Calculated properties

C13H15NO3 (Cc) by r²SCAN+rVV10 shifted to the HSE06 gap → refractive index at 589 nm in a direction 42° from the a axis 1.52, index of refraction at 589 nm for light polarized 40° from the c-axis 1.79, index of refraction for b-polarized light (589 nm) 1.84
Rb2BaCr2O8 (R-3m) by r²SCAN shifted to the HSE06 gap → ordinary refractive index at 589 nm 1.98, refractive index n_c at 589 nm 1.97
MgSnSiO5 (C2/c) by r²SCAN shifted to the HSE06 gap → refractive index at 589 nm in a direction 11° from the a axis 1.74, index of refraction for b-polarized light (589 nm) 1.75, index of refraction at 589 nm for light polarized 34° from the c-axis 1.76
Ca5MgCl12 (C2/m) by r²SCAN+rVV10 shifted to the HSE06 gap → refractive index n for 589 nm light polarised normal to (001) 1.67, index of refraction for b-polarized light (589 nm) 1.71, n_a(589 nm) 1.71
C19H15NO2S (P-1) by r²SCAN+rVV10 shifted to the HSE06 gap → refractive index at 589 nm in a direction 32° from the a axis 1.73, refractive index for 589 nm light polarised at an angle of 16° to the b-axis 1.95, index of refraction at 589 nm for light polarized 37° from the c-axis 2.22
MgMn5Br12 (C2/m) by r²SCAN+U+rVV10 shifted to the HSE06 gap → refractive index n for 589 nm light polarised normal to (001) 1.94, n_a(589 nm) 1.99, index of refraction for b-polarized light (589 nm) 1.99
IrSiS (P21) by r²SCAN shifted to the HSE06 gap → index of refraction for b-polarized light (589 nm) 4.31, refractive index at 589 nm in a direction 42° from the a axis 4.38, index of refraction at 589 nm for light polarized 19° from the c-axis 4.86
CaTi5O11 (Pnma) by r²SCAN shifted to the HSE06 gap → n_a(589 nm) 2.23, index of refraction for b-polarized light (589 nm) 2.25, refractive index n_c at 589 nm 2.26
C8H12Cd2O11 (P-1) by r²SCAN+rVV10 shifted to the HSE06 gap → index of refraction at 589 nm for light polarized 29° from the c-axis 1.59, refractive index for 589 nm light polarised at an angle of 35° to the b-axis 1.66, refractive index at 589 nm in a direction 14° from the a axis 1.75
Rb3Pr2SmSe6 (C2/m) by r²SCAN+rVV10 shifted to the HSE06 gap → refractive index n for 589 nm light polarised normal to (001) 2.32, index of refraction for b-polarized light (589 nm) 2.49, n_a(589 nm) 2.49
AgMg2GaSe4 (I-42m) by r²SCAN+rVV10 shifted to the HSE06 gap → ordinary refractive index at 589 nm 2.51, refractive index n_c at 589 nm 2.46
NaYbMnO3 (Cmcm) by r²SCAN+U shifted to the HSE06 gap → n_a(589 nm) 1.95, index of refraction for b-polarized light (589 nm) 1.82, refractive index n_c at 589 nm 1.94